Within HSE06, magnesium sulfide (space group P4) is found to have a calculated band gap of 3.0 eV. CsSiB2 (space group I4/mmm) was studied in r²SCAN+rVV10, where its calculated band gap equals 0.3 eV. NaZr6Co3NiSiAs6 (space group P3m1) was studied in r²SCAN, where its calculated band gap equals 0.0 eV. Within HSE06, neodymium tantalate (space group P2/c) (remark: 4f levels left out) is found to have a calculated band gap of 5.6 eV. RuOsSi4 (space group Cmce) (start: r²SCAN) was studied in GW (G0W0 from r²SCAN), where its calculated band gap equals 1.1 eV. Within HSE06, tin(II) phosphite (space group Cc) is found to have a calculated band gap of 4.4 eV. Within HSE06, AcNb3O9 (space group P212121) is found to have a calculated band gap of 3.6 eV. Within HSE06, SrMgB2O5 (space group P21/c) is found to have a calculated band gap of 6.6 eV.